{"formula": "orthorhombic Ba₃In₂Ge₂", "sg": "Immm, no. 71", "xc": "HSE06", "DOS near EF (about ±0.4 eV) [states/eV per atom]": 0.327}